Simulation summary

With LAK ΔSCF on r²SCAN geometries, we obtain for a Ga atom (neighbours O at 1.88, 1.94, 2.02 and 2.05 Å; H at 1.59 Å; nearest metal Ga at 3.02 Å; 1.59 Å from the defect) at an O vacancy holding one H (charge -1; as H on metal; the missing O was bonded to 2 In and 2 Ga; nearest metals Ga at 1.8 Å, Ga at 2.3 Å, In at 2.5 Å, Zn at 3.4 Å and In at 3.5 Å) in melt-quenched amorphous InGaZnO4 (quench rate 270 K/ps) (remark: not checked against measurements; a learned potential made the glass; the structure isn't a minimum in HSE06; it may ionize in a larger cell; metals trap two of the electrons, and in HSE06 such forms are almost never as stable as charge +1; includes a lasting rearrangement of the glass; without the cell's charged background, about 0.2 eV higher per unit of positive charge) a core-level Ga 2p binding-energy shift (relative to its element's mean in the defect-free film) of -0.13 eV.
With r²SCAN ΔSCF, we obtain for C on O's site next to interstitial H in β-Ga2O3 in C2/m (charge +1, on the O site with 3 Ga at 1.84 to 1.94 Å, atom: Ga with 5 O at 1.95 to 2.23 Å and 1 C at 1.98 Å, 2.0 Å from the defect) (remark: such values missed their lab check, which had only other elements) a core-level Ga 2p binding-energy shift (relative to the same site in the perfect crystal) of -0.17 eV, a core-level Ga 2p binding-energy shift (relative to the mean over Ga's sites in the perfect crystal) of -0.22 eV, an initial-state part of the Ga 2p shift (relative to the same site in the perfect crystal) of 0.06 eV and a final-state (screening) part of the Ga 2p shift (relative to the same site in the perfect crystal) of -0.23 eV.